First-principles data

Calculations on the (110) surface plane of tetragonal Sr₄Mg₃Ag in P4/mmm (11.4 Å film) with LDA (remark: doubtful) yield a density of states within about 0.2 eV of the Fermi level of 0.831 states/eV per atom.
Calculations on the (11-20) surface plane of trigonal MgScCu₂Ga₂ in P-3m1 (10.6 Å film) with vdW-DF3-opt1 yield a density of states within about 0.2 eV of the Fermi level of 0.508 states/eV per atom.
With HSE06, we obtain for the (110) surface of Ir5CuAl4 in P4/mmm (4.2 Å film) a density of states within about 0.2 eV of the Fermi level of 0.429 states/eV per atom.
With PBEsol, we obtain for LaScSe2 in R-3m a density of states within about 0.2 eV of the Fermi level of 0.576 states/eV per atom and a mean Fermi velocity of 5.552 10⁵ m/s.
Calculations on the (100) surface plane of orthorhombic HfMoGe in Pnma (7.0 Å film) with PBEsol yield a density of states within about 0.2 eV of the Fermi level of 0.770 states/eV per atom.
Calculations on the (001) surface plane of cubic NpB₁₂ in Fm-3m (7.4 Å film) with LDA yield a density of states within about 0.2 eV of the Fermi level of 0.653 states/eV per atom, a spin polarisation near the Fermi level of 34.11 % and a largest spin moment on one atom of 2.491 μB.
With r2SCAN, we obtain for the (101) surface of L10 AuCu in P4/mmm (19.9 Å film) a density of states within about 0.2 eV of the Fermi level of 0.280 states/eV per atom.
Calculations on a freestanding sheet of monoclinic PtV₂S₆ in C2/m (1 layer) with r2SCAN+D3(BJ) yield a density of states within about 0.2 eV of the Fermi level of 0.182 states/eV per atom.
Calculations on tetragonal NbPd₃Zn₂ in P4/mmm with PBEsol yield a density of states within about 0.2 eV of the Fermi level of 0.394 states/eV per atom, a shear modulus (Hill average) of 72.88 GPa, a Young's modulus (Hill average) of 193.0 GPa, an elastic constant C11 of 296.5 GPa, an elastic constant C12 of 100.1 GPa and an elastic constant C13 of 157.9 GPa.
Calculations on the (001) surface plane of monoclinic Mg₄CuIn in C2/c (9.9 Å film) with PBEsol yield a density of states within about 0.2 eV of the Fermi level of 0.421 states/eV per atom.
With r2SCAN+SOC, we obtain for the (110) surface plane of tetragonal MoPt₂Cu in P4/mmm (5.8 Å film) a density of states within about 0.2 eV of the Fermi level of 0.634 states/eV per atom.
With HSE06, we obtain for tetragonal TiCo₂Al₃ in P4/mmm a density of states within about 0.2 eV of the Fermi level of 0.337 states/eV per atom.